Simulation summary

We ran r²SCAN on Mo$_2$SiO$_5$ (P$\bar{1}$, no. 2) and found that its calculated E$_g$^dir is 1.53 eV.
We ran HSE on YS$_2$ (P2$_1$/c, no. 14) and found that its calculated electronic band gap is 3.26 eV.
We ran GGA-PBEsol on HfTi4Cu8Al3 (Pm-3m) and found that its K$_0$ is 144 GPa.
We ran r²SCAN on Ni$_5$La$_{12}$Ca$_3$N$_{15}$ (P2, no. 3) (remark: the magnetic order is undecided) and found that its maximum magnetic moment on an individual atom is 0.65 μB, its μ_0M_s is 0.06 T, its absolute spin polarisation at the Fermi level is 81 % and its FM stabilisation energy against the most favourable competing order is 2 meV per magnetic atom.
We ran r2SCAN+rVV10 on AlGaMnTe$_3$Se (P2, no. 3) and found that its modulus of elasticity in shear is 19 GPa and its E is 48 GPa.
We ran r2SCAN+U on MnCoYF$_7$ (P6$_3$mc, no. 186) and found that its atomic volume is 15.8 Å3/atom.
When Pd$_5$Co (P4/mmm, no. 123) is calculated with r²SCAN, the formation energy is -0.01 eV atom⁻¹.
When wurtzite AgBr is calculated with r²SCAN, the energy of the rocksalt phase relative to this phase is -30 meV per atom.
We ran r²SCAN on SnZnCu$_6$ (Pmm2, no. 25) and found that its formation energy is 0.00 eV atom⁻¹.
When Co3Mo8N12 (P-31m) is calculated with r²SCAN, the K$_0$ is 300 GPa.
We ran r2SCAN+U+V (U and V by linear response) on VNaSe$_2$ (R$\bar{3}$m, no. 166) (element: V) and found that its maximum local magnetic moment (r2SCAN+U+V) is 2.09 μB.
When MoCu$_2$O$_5$ (P$\bar{1}$, no. 2) is calculated with r2SCAN+U, the K$_0$ is 59 GPa.
We ran r2SCAN+rVV10 on Ni$_2$N$_3$O$_3$F$_7$ (P1, no. 1) and found that its modulus of elasticity in shear is 21 GPa and its E is 53 GPa.
When CrTe (P4/nmm, no. 129) is calculated with r2SCAN with spin-orbit coupling in second variation, the r2SCAN m$_{orb}$ at the site with the largest local moment is 0.009 μB.
We ran r2SCAN+rVV10 on Tl2HgCd3Te5 (Cm) and found that its formation energy is -0.38 eV atom⁻¹.
When the (110) surface of Ti4MnCo3 (Im-3m) is calculated with r²SCAN, the γ$_{surf}$ is 2.27 J/m^2.
We ran r²SCAN on Mo$_2$ZrO$_6$ (P4$_2$/mnm, no. 136) and found that its maximum magnetic moment on an individual atom is 1.12 μB, its μ_0M_s is 0.44 T, its absolute spin polarisation at the Fermi level is 100 % and its FM stabilisation energy against the most favourable competing order is 31 meV per magnetic atom.
When ZrSrSi (Cmcm, no. 63) is calculated with r²SCAN, the crystal density is 4.00 g/cc, the E$_{hull}$ (compound itself excluded from the hull) is 256 meV per atom, the energy of cohesion is 4.47 eV atom⁻¹ and the density of states at the Fermi level is 0.67 per eV per atom.
When CoBrCl (I2$_1$2$_1$2$_1$, no. 24) is calculated with r2SCAN+U, the formation energy is -0.85 eV atom⁻¹.
We ran r2SCAN+rVV10 on CrZr2AsSe4 (P3m1) (remark: the magnetic order is undecided) and found that its maximum magnetic moment on an individual atom is 2.94 μB, its μ_0M_s is 0.18 T, its absolute spin polarisation at the Fermi level is 26 % and its FM stabilisation energy against the most favourable competing order is 0.0 meV per magnetic atom.
When ZrInMgN$_3$ (Pm, no. 6) is calculated with r²SCAN, the formation energy is -1.01 eV atom⁻¹.
We ran r²SCAN on Ga$_5$CaSi$_3$ (P4/nmm, no. 129) and found that its crystal density is 4.14 g/cc, its E$_{hull}$ (compound itself excluded from the hull) is 162 meV per atom, its energy of cohesion is 3.44 eV atom⁻¹ and its density of states at the Fermi level is 0.22 per eV per atom.
We ran r²SCAN on K$_3$Cl$_3$O$_8$ (P3m1, no. 156) (spin polarization neglected) and found that its calculated E$_g$^dir is 5.66 eV.
We ran PET-MAD, harmonic, on a structure that the potential relaxed and DFT didn't on IrIn$_2$O$_5$ (C2/m, no. 12) and found that its frequency of the softest zone-centre optic mode with a machine-learning interatomic potential (negative when imaginary) is 105 cm-1, its ML-potential frequency of the top Gamma-point phonon excluding the LO shift is 685 cm-1, its minimum phonon frequency over cell-doubling q-points with a machine-learned interatomic potential (negative values denote imaginary frequencies) is 40 cm-1, its largest imaginary phonon frequency from a machine-learning potential (given as negative, 0 if none) is 0 cm-1, its MLIP maximum phonon frequency is 685 cm-1 and its mean phonon frequency ⟨ω⟩ (MLIP) is 349 cm-1.